DFT results

At the r2SCAN level, Ni interstitial in a-Hf2Si2O5N2 (q = +1, mean over supercells) (remark: a learned potential made the glass) shows a Bader charge of nickel (Ni) at the saddle point of the diffusion hop of 0.64 e, a total magnetic moment at the transition state of migration of 1 μ_B, a distance from Ni to its nearest atom at the transition state of migration of 1.90 angstrom and a deformation energy of the glass at the diffusion transition state of 1.16 eV.